Calculated properties

Within SevenNet-0 (machine-learned potential), collapsed tetragonal Ca122 (space group I4/mmm, tetragonal) is found to have an E_form of -0.58 eV per atom.
δ-gallium selenide (space group P6_3mc, hexagonal) was studied in r²SCAN+D3(BJ) (remark: doubtful: it includes the strain energy of another functional's geometry), where its E_form equals -0.68 eV per atom. In the lab, GaSe (phase not stated) shows a formation enthalpy of -161.2 kJ/mol.
Cd5 S1 Se2 Te2 (space group Cm, monoclinic) was studied in DFT-PBE, where its E_form equals -0.54 eV per atom.
Within revPBE, D019 Ti3In (remark: doubtful: it includes the strain energy of another functional's geometry) is found to have an E_form of -0.08 eV per atom.
MgGeO3 (magnesium metagermanate) (space group C2/m, monoclinic) was studied in DFT-PBE, where its E_form equals -2.03 eV per atom. Experiment gives MgGeO3 (phase not stated) a formation enthalpy of -1208.3 kJ/mol (298 K).
Within SCAN, Cd2 Cl1 P1 (space group P3m1, trigonal) (remark: doubtful: it includes the strain energy of another functional's geometry) is found to have an E_form of -0.48 eV per atom.
Al4 As3 Sb1 (space group P-43m, cubic) was studied in MACE-MPA-0+D3(BJ) (machine-learned potential), where its E_form equals -0.32 eV per atom.
Ga2NAs (space group P3m1) was studied in DFT-PBE, where its E_form equals -0.05 eV per atom.